Crystal; Symmetry; Case; Functional; Remark; Substitution energy [eV]
tungsten digermanide (WGe2); No. 139; rhenium-on-tungsten substitution (Re(W)), 1 in 9; optB88-vdW; doubtful: it includes the strain energy of another functional's geometry; 0.2